DFT results

Within rev-vdW-DF2, the reaction MoH2(EtCp)2* → MoH(EtCp)2* + H* on Mo(110) precovered with 9.1 H per nm² (1.75 nm² cell) is found to have a Mo-H distance in the transition state (breaking bond) of 2.48 Å, a magnitude of the transition state's imaginary frequency (rigid slab) of 129 cm-1, a net Bader charge on the adsorbate in the transition state of -1.56 e and a zero-point correction to the forward barrier of -0.07 eV.